Ru(C2H5)Cp adsorbed on Ru(0001) by rev-vdW-DF2 -> net Bader charge on the adsorbate -0.03 e, work function change on adsorption (one adsorbate per 1.02 nm²) -1.23 eV, highest harmonic wavenumber of the adsorbate 3161 cm-1
MeSH adsorbed on amorphous Al2O3 with 7.2 OH per nm², molecular adsorption, coverage 0.90 nm⁻² by r2SCAN+rVV10 (remark: one small patch, and a learned potential made the glass; the surface is metastable, as it has a lower form) -> net Bader charge on the adsorbate 0.03 e, vacuum level shift on adsorption -0.48 eV
Ti(CH3CH(CH2)O)(CH3CH(CH3)O) adsorbed on Si/Ti-terminated C54-TiSi2(131) (axes a < b < c) by rev-vdW-DF2 -> net Bader charge on the adsorbate -0.53 e, work function change on adsorption (one adsorbate per 1.11 nm²) -1.09 eV, highest harmonic wavenumber of the adsorbate 3020 cm-1
trifluoroacetylacetone (enol) adsorbed on α-cristobalite SiO2(101) with 4.9 single silanols per nm², molecular adsorption, coverage 0.61 nm⁻² by r2SCAN+rVV10 -> net Bader charge on the adsorbate 0.03 e, vacuum level shift on adsorption -0.31 eV
MoOCl4 adsorbate on 4H-SiC(0001) with a complete Si–OH termination layer, molecular adsorption, coverage 1.02 nm⁻² by r2SCAN+rVV10 (remark: the gap nearly closes, so it's sensitive to the cell and method; an idealized termination) -> net Bader charge on the adsorbate -0.07 e, vacuum level shift on adsorption 0.46 eV
Mo(C6H6)2 adsorbed on hydroxylated m-ZrO2(-111), 4.5 bridging OH nm⁻², molecular adsorption, coverage 0.75 nm⁻² by r2SCAN+rVV10 -> net Bader charge on the adsorbate 0.04 e, vacuum level shift on adsorption -0.52 eV
Mo(CO)6* on hexagonal La2O3(0001) hydroxylated to 10.0 OH per nm², molecular adsorption, coverage 0.83 nm⁻² by r2SCAN+rVV10 (remark: one of several forms of this termination; the surface is metastable, as it has a lower form; a bond of the surface opens) -> net Bader charge on the adsorbate -0.36 e, vacuum level shift on adsorption 1.69 eV
GaEt3 adsorbed on bare NiSi(010), in the setting Pnma, whose b is the shortest axis, molecular adsorption, coverage 0.89 nm⁻² by r2SCAN+rVV10 (remark: partly dissociated, with a bond stretched by over 18%; the thin slab distorts; the surface is metastable, as it has a lower form; at best metastable, as a reacted form is lower in r2SCAN+rVV10) -> net Bader charge on the adsorbate -0.09 e, work function change on adsorption -0.47 eV
iPrOH adsorbed on Si(100)-(2×1), with one OH and one H on each dimer, and every OH on the same side of the row, molecular adsorption, coverage 0.85 nm⁻² by r2SCAN+rVV10 -> net Bader charge on the adsorbate 0.02 e, vacuum level shift on adsorption 0.05 eV
PH3 on a fluorinated bixbyite Y2O3(111) slab with 3.1 F in bridging sites per nm², molecular adsorption, coverage 0.52 nm⁻² by r2SCAN+rVV10 -> net Bader charge on the adsorbate 0.03 e, vacuum level shift on adsorption -0.18 eV
Cl(ads) on Mo(321) predosed with Si to 16.2 atoms per nm², surface cell area 1.11 nm² by rev-vdW-DF2 (remark: the surface itself rearranges) -> net Bader charge on the adsorbate -0.73 e, work function change on adsorption 0.20 eV, highest harmonic wavenumber of the adsorbate 320 cm-1
Mo(HI)(NH)I adsorbed on the Mo/N-terminated (001) surface of β-Mo2N by rev-vdW-DF2 (remark: the program warned about an electronic state; some starts fell apart, so it may be short-lived) -> net Bader charge on the adsorbate -0.59 e, work function change on adsorption (one adsorbate per 1.08 nm²) -0.31 eV, highest harmonic wavenumber of the adsorbate 3380 cm-1
SiMe3(NMe2) adsorbed on bare monoclinic WO3(001), molecular adsorption, coverage 0.92 nm⁻² by r2SCAN+rVV10 -> net Bader charge on the adsorbate 0.15 e, vacuum level shift on adsorption -0.80 eV
InMe3 adsorbed on bare cubic TaN(100), distorted, molecular adsorption, coverage 0.65 nm⁻² by r2SCAN+rVV10 (remark: the thin slab distorts; the surface is metastable, as it has a lower form; at best metastable, as a reacted form is lower in r2SCAN+rVV10) -> net Bader charge on the adsorbate -0.07 e, work function change on adsorption -0.22 eV
SiH2N(CH3)2 on Si-terminated NiSi2(111) by rev-vdW-DF2 -> net Bader charge on the adsorbate -0.24 e, work function change on adsorption (one adsorbate per 1.15 nm²) -0.83 eV, highest harmonic wavenumber of the adsorbate 3037 cm-1
CH3CH2C(O)CCHCHC adsorbed on the Co(0001) surface by rev-vdW-DF2 -> net Bader charge on the adsorbate -1.40 e, work function change on adsorption (one adsorbate per 0.85 nm²) -0.97 eV, highest harmonic wavenumber of the adsorbate 3050 cm-1